Calculated properties

VPd8Al2 in C2/m was studied in r2SCAN, where its Drude plasma frequency equals 2.95 eV, its square root of the mean-square Fermi velocity equals 3.38 ×10⁵ m/s, its ρλ equals 21.4 ×10⁻¹⁶ Ω m², its lowest free-carrier plasma energy equals 2.64 eV, its maximum plasma energy ħω_p equals 3.12 eV and its ρλ product along the best axis equals 18.6 ×10⁻¹⁶ Ω m².
Within r2SCAN, MgAuGa in P-62m is found to have a Drude plasma frequency of 5.80 eV, a square root of the mean-square Fermi velocity of 9.23 ×10⁵ m/s, a ρλ of 14.5 ×10⁻¹⁶ Ω m², a lowest free-carrier plasma energy of 5.53 eV, a maximum plasma energy ħω_p of 6.31 eV and a ρλ product along the best axis of 12.3 ×10⁻¹⁶ Ω m².